DFT results

DFT (PBEsol) gives Hf$_{3}$N$_{2}$ in R3m, rhombohedral (+1.5% (0001) biaxial strain, out-of-plane dimension fixed) a computed band gap of 0.00 eV.